{"formula": "Zn2MgSe2Te", "sg": "P3m1", "xc": "SCAN", "remark": "doubtful: it includes the strain energy of another functional's geometry", "E_f [eV atom⁻¹]": -0.8}